Calculated properties

compound; symmetry; theory; remark; energy relative to the C2/m order with 65% unlike pairs [meV/atom]
WSeS; Imm2; GFN1-xTB (tight binding); doubtful: it relaxed to a cell whose proportions differ from the given one's by over 8%; 0.211